{"formula": "TaWS3Se", "sg": "Pm", "case": "sheet, 3 layers", "xc": "rVV10", "electronic DOS in a window of about ±0.2 eV centered on the Fermi energy [states/eV per atom]": 0.419}
{"formula": "Zr3Co2Cu3", "sg": "P31m", "case": "neutral C interstitial, 24-atom cell, from the pure elements", "xc": "rev-vdW-DF2", "remark": "doubtful: it includes the strain energy of another functional's geometry", "E_form [eV]": 0.5}
{"formula": "Hf2MoRu", "sg": "P4/mmm", "xc": "r2SCAN meta-GGA", "atomic volume [Å^3/atom]": 17}
{"formula": "TiPtNiZn", "sg": "I-4m2, tetragonal", "case": "V_Zn×, calculated in a cell of 32 atoms", "xc": "HSEsol", "remark": "doubtful: the average over energy may be far from the value at the Fermi level itself, and can even change the other way", "electronic DOS in a window of about ±0.4 eV centered on the Fermi energy [states/eV per atom]": 0.268}
{"formula": "Ga3Al3As4Sb2", "sg": "P3m1", "case": "Pb substituting for Al (site 3 of 3), 1 in 12", "xc": "DFT-LDA", "theoretical occupied-unoccupied gap [eV]": 0.000}
{"formula": "(1 0 0) ZrCuSi2 surface", "sg": "P4/nmm, tetragonal", "case": "7.4-Å-thick slab", "xc": "DFT-LDA", "remark": "doubtful: it includes the strain energy of another functional's geometry", "surface energy γ [J/m²]": 2.2}
{"formula": "(0 0 1) BiInO3 surface", "sg": "Pnma, orthorhombic", "case": "8.4-Å-thick slab", "xc": "r2SCAN+rVV10", "electron affinity χ [eV]": 2.8}
{"formula": "MgCd2SSe2", "sg": "P3m1", "xc": "r2SCAN-L", "directionally averaged hole effective mass (harmonic mean) [mₑ]": 0.613}
{"formula": "Na2PbGeSe4", "sg": "Cm, monoclinic", "case": "V_Na×, 32-atom supercell, elemental reference states", "xc": "DFT (PBEsol)", "E_form [eV]": 2.5}
{"formula": "ScZr4Se8", "sg": "R-3m, rhombohedral", "case": "Sc_i×, calculated in a cell of 26 atoms", "xc": "DFT-LDA", "electronic DOS in a window of about ±0.4 eV centered on the Fermi energy [states/eV per atom]": 0.489}
{"formula": "ZrGaAl2", "sg": "P4/mmm, tetragonal", "case": "Hf_Zr, 1/8 substitution", "xc": "MS-B86bl", "substitution energy [eV]": 0.4}
{"formula": "ordered PbSnSe1.5Te0.5", "sg": "Pmmm, orthorhombic", "case": "Bi_Sn, 1/8 substitution", "xc": "MS2", "remark": "doubtful: it includes the strain energy of another functional's geometry", "substitution energy [eV]": 0.6}
{"formula": "Ta2VC2", "sg": "R-3m, rhombohedral", "xc": "DFT (PBEsol)", "formation energy per atom [eV atom⁻¹]": -0.6}
{"formula": "MoCuAl10", "sg": "P-1, triclinic", "case": "V_Al× (next to 10 Al, 1 Cu and 1 Mo), 36-atom supercell, elemental reference states", "xc": "HSE06 hybrid DFT", "remark": "doubtful: it includes the strain energy of another functional's geometry", "E_form [eV]": 0.2}
{"formula": "VAl5", "case": "(10-10) film, about 13 Å thick ({11-20} on the underlying hexagonal axes), with In for the outermost Al", "xc": "DFT (PBEsol)", "electron work function [eV]": 4.1}
{"formula": "Mo4SSe6Te", "sg": "P3m1", "xc": "GFN1-xTB (tight binding)", "remark": "doubtful: it relaxed to a cell whose proportions differ from the given one's by over 8%", "theoretical largest spacing between adjacent energy levels near the Fermi level [eV]": 0.557, "theoretical occupied-unoccupied gap [eV]": 0.557}
{"formula": "(1 0 0) ordered Ga0.4Al0.6P surface", "sg": "C2, monoclinic", "case": "17.3-Å-thick slab", "xc": "TASK", "ionisation energy [eV]": 5.4}
{"formula": "Ba3FeBi2O9", "sg": "P-3m1, trigonal", "case": "V_O× (next to 2 Bi), 30-atom supercell, elemental reference states", "xc": "MS0", "remark": "doubtful: it includes the strain energy of another functional's geometry", "E_form [eV]": 1.8}
{"formula": "Sc4Ge2N", "sg": "I4/mmm", "case": "S substituting for N, 1 in 5", "xc": "r2SCAN meta-GGA", "substitution energy [eV]": 2.4}
{"formula": "SrO3", "sg": "Aea2, orthorhombic", "xc": "mBEEF", "directionally averaged hole effective mass (harmonic mean) [mₑ]": 2.298}
{"formula": "ScAlGe", "sg": "P4/nmm, tetragonal", "case": "Hf_Sc, 1/8 substitution", "xc": "DFT (PBEsol)", "substitution energy [eV]": 0.3}
{"formula": "Fe3Ni20B6", "sg": "Fm-3m, cubic", "xc": "r2SCAN meta-GGA", "a [Å]": 10.37, "experimental value": "a = 10.501 Å (Cr23C6 type)"}
{"formula": "Zr2Pt3S5Se5", "sg": "P3m1, trigonal", "case": "Te_Se (site 5 of 5), 1/15 substitution", "xc": "rVV10", "remark": "doubtful: the average over energy may be far from the value at the Fermi level itself, and can even change the other way", "electronic DOS in a window of about ±0.4 eV centered on the Fermi energy [states/eV per atom]": 0.169}
{"formula": "YSc2O4", "sg": "Cmcm", "case": "N substituting for O (next to 2 Sc and 2 Y), 1 in 24", "xc": "SOGGA", "remark": "doubtful: it includes the strain energy of another functional's geometry", "substitution energy [eV]": 2.3}
{"formula": "BaPdNiZn", "sg": "R3m, rhombohedral", "xc": "SevenNet-0 (machine-learned potential)", "bulk modulus B [GPa]": 50}
{"formula": "TaW2S4Se2", "sg": "Cm, monoclinic", "xc": "rVV10", "electronic DOS in a window of about ±0.2 eV centered on the Fermi energy [states/eV per atom]": 0.355}
{"formula": "(0 1 0) double perovskite La2NiRuO6 surface", "case": "11.3-Å-thick slab", "xc": "HISS", "theoretical E_gap [eV]": 2.9}
{"formula": "LaVO4", "sg": "P21/c", "case": "Ca substituting for La, 1 in 4", "xc": "rMS-RPBEl", "cell spin magnetic moment [μ_B]": 0.999, "maximum site-projected spin moment [μ_B]": 0.168}
{"formula": "ordered Ga0.875Al0.125As", "sg": "Fmm2, orthorhombic", "case": "In_Ga (site 2 of 3), 1/14 substitution", "xc": "PET-OMAD-S (machine-learned potential)", "substitution energy [eV]": 0.3}
{"formula": "InAl2N2As", "sg": "Cm, monoclinic", "case": "P_N (site 1 of 4), 1/12 substitution", "xc": "DFT (PBEsol)", "substitution energy [eV]": 0.7}
{"formula": "Tl2ReCl2Br4", "sg": "C2/m, monoclinic", "xc": "r2SCAN+rVV10", "remark": "not the ground state", "formation energy per atom [eV atom⁻¹]": -1.0}
{"formula": "Mn3Rh", "sg": "Pm-3m", "case": "(111) surface, 10.3 Å film", "xc": "DFT (PBEsol)", "remark": "doubtful", "electronic DOS in a window of about ±0.2 eV centered on the Fermi energy [states/eV per atom]": 1.067, "spin polarization near the Fermi level [%]": -2.55, "maximum site-projected spin moment [μ_B]": 1.825}